Calculated properties

| crystal | symmetry | system | functional | remark | result |
|---|---|---|---|---|---|
| Ni-for-Si substitution at the Σ11 (113)[1-10] symmetric tilt grain boundary in cubic fluorite-type NiSi₂ | - | silicon site, 3.1 Å from the GB plane, single antisite in a boundary cell of 0.72 nm² | r²SCAN | not checked against measurements | ΔE_seg from a substitutional site in bulk NiSi₂ (negative = attractive) 0.73 eV |
| monoclinic zirconium dioxide | #14 | Zr-site Ge (GeZr), charge -1, spin 1/2, about C1 symmetry, nucleus: O with 1 Ge at 1.87 Å and 2 Zr at 2.11 to 2.12 Å, 1.87 Å from the atom with the most spin | HSE | this charge is never the stable one | smallest-magnitude principal value of the ¹⁷O hyperfine tensor -11.5 MHz; oxygen-17 hyperfine interaction tensor eigenvalue with the middle absolute value -11.8 MHz; ¹⁷O HFC principal value Aii (greatest in magnitude) -41.7 MHz; core correction A1c to the ¹⁷O Fermi-contact hyperfine coupling 7.84 MHz |
| vacuum-separated HfO₂ (100) slab containing 8 cation planes and constructed from the tetragonal structure (space group P42/nmc) | - | top and bottom surfaces each with 2 H₂O added per 37 Å², Miller indices of the 3.6 × 3.6 × 5.2 Å cell | one-shot HSE06 on r2SCAN+rVV10 orbitals and geometries | the same calculation in r2SCAN+rVV10 missed its lab check; rough, as the bare film leaves this phase | ΔE per adsorbed H₂O with respect to the clean film (negative when adsorption is favored) -1.196 eV |
| atomic H adsorbed on clean Al(111) | - | coverage of 0.91 × 10¹⁴ cm⁻² | r2SCAN+rVV10 | - | work function shift upon adsorption -0.03 eV; unsigned net spin moment of the adsorbate by Hirshfeld population analysis 0.00 Bohr magnetons |
| reaction RuH₂(PF₃)₄* + H* → RuH(PF₃)₄* + H₂* on Al-terminated RuAl(100) | - | - | RPBE//rev-vdW-DF2 | this method puts whole depositions too far uphill | ΔrE for separately adsorbed species -0.57 eV |
| gas-phase reaction SiMe3(nPr) → SiHMe3 + propene | - | - | r2SCAN-D4//PBE0-D3(BJ) | not checked against measurements | enthalpy of activation at 298 K (one step) 340.0 kJ/mol |
| metal-insulator-metal stack of amorphous HfO₂ and amorphous SiO₂ with TiN(001) electrodes (oxygen excess of 1.7 nm⁻²) | - | O vacancy (2.1 Å into the amorphous HfO2 from the electrode's outer plane; nearest its centre are N at 0.1 Å, Hf at 1.9 Å and Ti at 2.0 Å) in a stack | PBEsol on r2SCAN geometries | atoms' shifts narrowly missed their lab check; one small model of the interface; includes a wider rearrangement of the stack; atoms move off their sites | defect-induced N 1s BE shift in the initial-state approximation (one atom, 0.1 Å from the defect center) -1.30 eV; defect-induced Hf 4f BE shift in the initial-state approximation (one atom, 1.9 Å from the defect center) -0.33 eV; defect-induced Ti 2p BE shift in the initial-state approximation (one atom, 2.0 Å from the defect center) -0.39 eV; defect-induced Hf 4f BE shift in the initial-state approximation (one atom, 2.0 Å from the defect center) -0.22 eV; defect-induced ΔEB(O 1s) (initial state, averaged over 2 atoms 2.8 Å from the defect center) -0.03 eV; defect-induced N 1s BE shift in the initial-state approximation (one atom, 2.8 Å from the defect center) -0.06 eV |
| freestanding Hf₀.₅Zr₀.₅O₂ membrane with (100) faces and 6 cation layers, derived from the polar oIII polymorph (Pca2_1) | - | c as the polar axis, Hf layers alternating with Zr layers, each surface carrying 1 adsorbed HF per 26 Å² | r2SCAN+rVV10 | not checked against measurements | mean metal–OH distance for OH bonded to 2 metal atoms at the positive polar face 2.16 Å; Bader charge averaged over OH species bonded to 2 cations at the surface with positive bound charge -0.68 e |
| Mn_6 on clean Ti-terminated TiN(111) | - | most favorable lying-down configuration | GGA-PBEsol | the slab's magnetism may be an artefact | shortest Mn-Mn bond length in the cluster 2.51 Å; shortest bond length to surface Ti 2.56 Å; Bader net charge on the supported cluster (positive = electron-deficient) -2.52 e; total Hirshfeld spin moment of the cluster 0.6 Bohr magnetons; E_adh, frozen free-cluster reference (positive = bound) 14.86 eV |
| gaseous BH2N(C(CH3)(NCH3))(CH3) | - | - | ωB97X-D3(BJ) | - | dipole moment 4.23 D |
| P42/nmc tetragonal Hf₀.₅Zr₀.₅O₂, Ba on 3.12% of cation sites, compensating O vacancies on 1.56% of O sites | - | in-plane lattice fixed to the polar phase's (111) plane at -2% biaxial strain, most stable orientation of this phase, one Zr₁₆Hf₁₅BaO₆₃ special quasirandom structure | r²SCAN | the same calculation in r2SCAN+rVV10 missed its lab check; the tetragonal cell is distorted, and is tetragonal only on average | mean static relative permittivity at constant strain 29.0; static κ normal to the film at fixed strain, fourfold axis about 55° off the film normal 28.6; lowest eigenvalue of the clamped static dielectric tensor 18.7; intermediate principal low-frequency dielectric constant at constant strain, ionic plus electronic 30.0; largest principal static relative permittivity ε^S 38.5 |
| NH₂/NH-terminated amorphous Si₃N₄ (4.3 NH₂/nm², 4.3 NH/nm²) | - | methylsilane adsorbed, in-plane cell area 1.16 nm² | rev-vdW-DF2//r2SCAN+rVV10 | not checked against measurements; one patch of a glass that a learned potential made; the slab has a lower form | adsorption energy of the intact molecule, negative when bound -0.36 eV |